| Compound | Case | Theory | Remark | Result |
|---|---|---|---|---|
| β-Si3N4(0001) with 6.0 OH and 6.0 NH per nm² | reaction N-H* + MoOF4 → N-MoOF3* + HF, 1.50 nm² cell | r2SCAN+rVV10 | the slab has a lower form | qB(reacting N, TS) from Bader charge analysis -2.14 e; qB(reacting H, TS) from Bader charge analysis 0.68 e; qB(reacting Mo, TS) from Bader charge analysis 2.90 e; qB(reacting F, TS) from Bader charge analysis -0.77 e |
| bare Ru(0001) | reaction Ru(EtCp)(NC4H4) → Ru(EtCp)* + NC4H4* (Ru(EtCp)(NC4H4) = (ethylcyclopentadienyl)(pyrrolyl)ruthenium) at a full inhibitor layer of acetylacetone (enol) (bound by Hacac → C5H7O2* + ½ H2; 2.5 per nm²), less one molecule per cell,, 1.57 nm² cell | r2SCAN+rVV10 | the inhibitors move aside, over an unknown barrier | qB(reacting N, TS) from Bader charge analysis -1.25 e |